Q: What does r²SCAN-L give for the (001) surface of YRu4P2 (P42/mnm) (5.6 Å film) (remark: doubtful: it includes the strain energy of another functional's geometry)?
A: The surface energy is 2.12 J/m2.

Task: estimate the r²SCAN+SOC result for a (110)-oriented La2AuGe surface (Fm-3m) (7.9 Å film) (remark: doubtful: it includes the strain energy of another functional's geometry).
Answer: surface energy 0.79 J/m2

Q: What does HISS+SOC give for LaZnSi (I-4m2)?
A: The density of states within about 0.2 eV of the Fermi level is 0.494 states/eV per atom.

Task: estimate the r2SCAN result for a (11-20)-oriented HfNb2WN4 surface (P-6m2) (7.4 Å film).
Answer: mean distance to the nearest neighbour 2.093 Å, distance between the film's outermost nuclei 6.049 Å and shortest distance between two atoms 1.997 Å

Q: What does r²SCAN+D3(BJ)-ATM give for substitutional scandium on the barium site (site 2 of 2) in barium titanate (C2221) (1 in 6)?
A: The substitution energy is 1.07 eV.

Task: estimate the r2SCAN result for La4GeAsS2 (P2/m).
Answer: density of states within about 0.4 eV of the Fermi level 0.277 states/eV per atom

Task: estimate the HISS result for Cu2ZnAlSe4 (I-42m).
Answer: density of states within about 0.4 eV of the Fermi level 0.404 states/eV per atom

Q: What does HSE06 give for the (110) surface of Sc3Co2Pd (P4/mmm) (6.7 Å film)?
A: The calculated band gap is 0.00 eV.

Q: What does MACE-MPA-0 (machine-learned potential) give for PtFe5 (P-1)?
A: The volume is 12.7 Å³/atom.

Task: estimate the PBEsol result for substitutional boron on the nitrogen site in Ti4SnSiN2 (P-6m2) (1 in 8).
Answer: density of states within about 0.4 eV of the Fermi level 0.528 states/eV per atom

Q: What does r2SCAN give for the neutral silicon vacancy (site 1 of 8) in ordered Si0.5Ge0.5 (R3m) (48-atom cell, Si-rich) (remark: doubtful)?
A: The defect formation energy is 2.76 eV.

Task: estimate the HSE06 result for a (010)-oriented IrIn surface (C2/m) (6.7 Å film) (remark: doubtful: it includes the strain energy of another functional's geometry).
Answer: surface energy 1.37 J/m2

Task: estimate the r2SCAN result for Y3Pd3Ag2 (P63/mcm) (remark: without LO-TO splitting).
Answer: top optical phonon 168 cm-1

Task: estimate the HSEsol result for a 2D sheet of La2SnI2 (P-3m1) (3 layers).
Answer: calculated band gap 0.47 eV

Q: What does PBEsol give for V2NAs (P63/mmc)?
A: The lowest optical phonon at the zone centre (negative if imaginary) is 111.4 cm⁻¹.

Task: estimate the optB88-vdW result for CaPd2GaGe (P4/nmm).
Answer: density of states within about 0.4 eV of the Fermi level 0.528 states/eV per atom

Q: What does r2SCAN give for In2GaP2Sb (Imm2)?
A: The lattice constant a is 4.230 Å, the lattice constant b is 12.57 Å and the lattice constant c is 5.999 Å.

Q: What does r²SCAN+rVV10 give for a (001)-oriented Y4RhNi surface (C2/c) (7.6 Å film)?
A: The density of states within about 0.2 eV of the Fermi level is 1.034 states/eV per atom.

Q: What does PBEsol give for a neutral interstitial hydrogen atom in K2Ca2PAs (P4mm) (24-atom cell, from the pure elements)?
A: The defect formation energy is 1.13 eV.

Task: estimate the PBEsol result for a film with its surfaces parallel to the (110) planes of ScAuAgGa (about 9 Å thick, with Li for the outermost Ag) (remark: doubtful: the average over energy may be far from the value at the Fermi level itself, and can even change the other way).
Answer: density of states within about 0.2 eV of the Fermi level 0.505 states/eV per atom

Task: estimate the PBEsol result for a (100)-oriented YMoO3 surface (Pnma) (11.8 Å film) (remark: not the ground state).
Answer: density of states within about 0.2 eV of the Fermi level 0.520 states/eV per atom and largest spin moment on one atom 0.000 μB

Q: What does r²SCAN+D3(BJ)-ATM give for a (100)-oriented SrMgZnGa2 surface (I-4m2) (6.5 Å film)?
A: The work function is 3.58 eV.

Q: What does PBEsol give for a 2D sheet of Ag2RhBr6 (P-31m) (1 layer) (remark: doubtful)?
A: The work function is 6.16 eV.

Task: estimate the PBEsol result for the (110) surface of Ti4FePd3 (P4/mmm) (10.0 Å film).
Answer: work function 4.19 eV